According to r²SCAN, the (001) surface of intermetallic TiAl<sub>8</sub> (space group I4/mmm, #139) (3.9 Å thin film) (remark: doubtful) has a near-Fermi-level density of states (DOS, window half-width ≈ 0.2 eV) of 0.549 states/eV per atom.
According to PET-OMat-S (machine-learned potential), Sn<sub>i</sub><sup>0</sup> in intermetallic AuCu<sub>6</sub>Sn<sub>5</sub> (space group P-6m2, #187) (36 atoms per supercell, pure elements as reference) has a ΔE<sub>f</sub> of -0.1 eV.
At the r²SCAN level, the (100) surface of intermetallic IrCo<sub>4</sub>Al<sub>5</sub> (space group Cmmm, #65) (8.1 Å thin film) shows a mean nearest-neighbour distance of 2.434 Å, a film thickness (nucleus to nucleus) of 6.332 Å and a minimum atomic pair distance r<sub>min</sub> of 2.383 Å.
According to HSE, O<sub>i</sub><sup>0</sup> in intermetallic MnPd<sub>3</sub> (space group P6<sub>3</sub>/mmc, #194) (simulation box of 24 atoms) has a near-Fermi-level density of states (DOS, window half-width ≈ 0.4 eV) of 0.446 states/eV per atom, an electron spin polarization in an energy window around E<sub>F</sub> of -37.86 %, a total magnetization of the cell of 31.24 Bohr magnetons and a highest spin moment of any atom of 4.441 Bohr magnetons.
At the PBEsol+D3 level, a two-dimensional (2D) nanosheet of In<sub>2</sub>S<sub>2</sub>Se shows an electron affinity of 5.9 eV.
According to GGA-PBEsol, Bi substituting for Si (site 2 of 2) in CaSi3 (space group I4/mmm) (1 in 48) has a ΔE<sub>sub</sub> of 0.9 eV.
At the GGA-PBEsol level, the (11-20) surface of rubidium manganese mercury chloride Rb<sub>2</sub>MnHgCl<sub>6</sub> (space group R-3, #148) (10.9 Å thin film) (remark: not the ground state) shows a total magnetic moment per atom of 0.5 μB/atom.
At the r²SCAN level, intermetallic Mg<sub>2</sub>Rh (space group Cmcm, #63) shows a mean atomic volume of 16 Å³/atom.
At the vdW-DF2 level, the (0001) surface of zirconium titanium germanide ZrTi<sub>6</sub>Ge<sub>4</sub> (space group R-3m, #166) (21.1 Å thin film) shows a vacuum work function of 4.9 eV.
At the HSE level, intermetallic BaMgPt<sub>2</sub>In (space group I-4m2, #119) shows a near-Fermi-level density of states (DOS, window half-width ≈ 0.4 eV) of 0.407 states/eV per atom.
At the GGA-PBEsol level, the (001) surface of NaOsO3 (space group Pnma) (10.6 Å film) shows a vacuum work function of 4.7 eV.
According to GGA-PBEsol, a (110) film of Y2PtIn (about 10 Å thick (on the ordered crystal's own axes)) has a lattice parameter a of 4.920 Å, a b-axis lattice constant of 7.641 Å, a mean nearest-neighbour distance of 2.933 Å and a z<sub>max</sub> − z<sub>min</sub> of the atomic positions of 7.518 Å.
At the GGA-PBEsol level, Va<sub>O</sub><sup>0</sup> (site 1 of 3) in Ag<sub>6</sub>Mo<sub>2</sub>O<sub>7</sub>F<sub>3</sub>Cl (space group P3m1, #156) (simulation box of 38 atoms) shows a largest displacement of a host atom of 0.605 Å.
According to rVV10, F<sub>i</sub><sup>0</sup> in Hf<sub>3</sub>S<sub>5</sub>Te (space group P31m, #157) (27 atoms per supercell, pure elements as reference) has a ΔE<sub>f</sub> of -2.0 eV.
According to r²SCAN, a thin (010)-oriented layer of calcium zirconium nitride CaZr<sub>5</sub>N<sub>6</sub> (around 15 Å thick, {110} surface in the parent cubic setting, substitutional C on the outermost N sites) has a vacuum work function of 3.7 eV.
According to MS0, the beryllium zinc sulfide BeZnS<sub>2</sub> (space group I-42d, #122) has an average electron effective mass of 0.41 m0.
At the PET-OMat-S (machine-learned potential) level, Va<sub>Sr</sub><sup>0</sup> (9-fold site) in intermetallic BaSr<sub>3</sub>Pd (space group I4mm, #107) (25 atoms per supercell, pure elements as reference) shows a ΔE<sub>f</sub> of 1.0 eV.
At the r²SCAN level, Sn<sub>Ga</sub> (site 2 of 2) in intermetallic Sr<sub>5</sub>Ga<sub>2</sub>Bi (space group I4/mcm, #140) (Sn doping level: 25%) shows a near-Fermi-level density of states (DOS, window half-width ≈ 0.4 eV) of 0.689 states/eV per atom.
According to GGA-PBEsol, the (110) surface of Cs<sub>3</sub>H<sub>2</sub>F (space group I4/mmm, #139) (12.2 Å thin film) has a theoretical E<sub>g</sub> (direct) of 2.670 eV.
At the rev-vdW-DF2 level, Se<sub>i</sub><sup>0</sup> in Y<sub>4</sub>GeBiSe<sub>2</sub> (space group P2/m, #10) (32 atoms per supercell, pure elements as reference) (remark: doubtful: it includes the strain energy of another functional's geometry) shows a ΔE<sub>f</sub> of 0.5 eV.
At the sX-LDA level, the strontium lead zirconium selenide Sr<sub>3</sub>PbZr<sub>4</sub>Se<sub>12</sub> (space group Pm, #6) shows a theoretical energy band gap of 0.7 eV.
At the HSE level, N<sub>O</sub> (site 1 of 2) in potassium zinc oxide K<sub>2</sub>Zn<sub>3</sub>O<sub>4</sub> (space group C2/c, #15) (1 of 16 replaced) shows a theoretical energy gap between occupied and unoccupied states of 1.961 eV, a total magnetization of the cell of 1 Bohr magnetons and a highest spin moment of any atom of 0.622 Bohr magnetons.
At the GGA-PBEsol level, the (010) surface of magnesium vanadium oxide MgVO<sub>3</sub> (space group Cmcm, #63) (10.1 Å thin film) shows a total magnetic moment per atom of 0.2 μB/atom.
According to r²SCAN, intermetallic Sr<sub>2</sub>PdIn<sub>2</sub> (space group C2/m, #12) has a minimum atomic pair distance r<sub>min</sub> of 2.731 Å.
At the HISS level, the (010) surface of SrGa2Al (space group Pnma) (10.4 Å film) (remark: doubtful) shows a near-Fermi-level density of states (DOS, window half-width ≈ 0.2 eV) of 0.326 states/eV per atom.
At the r²SCAN level, DyCu₄In (space group F4̄3m, no. 216) shows a near-Fermi-level density of states (DOS, window half-width ≈ 0.4 eV) of 0.870 states/eV per atom, an electron spin polarization in an energy window around E<sub>F</sub> of -77.43 % and a highest spin moment of any atom of 4.842 Bohr magnetons.
According to LDA, intermetallic MnNi<sub>3</sub>Ga<sub>2</sub> (space group P-3m1, #164) has a near-Fermi-level density of states (DOS, window half-width ≈ 0.2 eV) of 0.607 states/eV per atom, an electron spin polarization in an energy window around E<sub>F</sub> of -26.39 % and a highest spin moment of any atom of 3.185 Bohr magnetons.
At the PET-OMat-S (machine-learned potential) level, the hafnium molybdenum tungsten silicide Hf<sub>4</sub>MoWSi<sub>4</sub> (space group P4/m, #83) shows an arithmetic mean of the Voigt and Reuss shear moduli of 117.1 GPa, a polycrystalline Young's modulus (Hill) of 286.6 GPa, a highest Γ-point phonon frequency of the simulation cell of 455.2 cm^-1, an enthalpy of mixing ΔH<sub>mix</sub> from the P4/mbm end members Hf<sub>2</sub>WSi<sub>2</sub> and Hf<sub>2</sub>MoSi<sub>2</sub> of -0.481 meV/atom, a VRH Poisson's ratio of 0.223 and a v<sub>L</sub> (polycrystal) of 5.471 km/s.
According to LDA, Sc<sub>Sb</sub><sup>0</sup> (site 1 of 3) in Sc<sub>4</sub>Sb<sub>3</sub>Se (space group Pmm2, #25) (simulation box of 32 atoms) has a near-Fermi-level density of states (DOS, window half-width ≈ 0.4 eV) of 0.666 states/eV per atom.
At the r²SCAN level, the (010) surface of tungsten indium oxide WInO<sub>4</sub> (space group P2<sub>1</sub>/c, #14) (7.2 Å thin film) shows a vacuum work function of 5.3 eV.
At the GGA-PBEsol level, Hf<sub>Pd</sub> in L12 PdCu<sub>3</sub> (space group Pm-3m, #221) (1 of 8 replaced) shows a ΔE<sub>sub</sub> of 0.3 eV.
At the GGA-PBEsol level, Ti<sub>Na</sub><sup>0</sup> in sodium lanthanum titanium oxide NaLaTi<sub>2</sub>O<sub>6</sub> (space group R3, #146) (40 atoms per supercell, pure elements as reference) shows a ΔE<sub>f</sub> of 0.3 eV.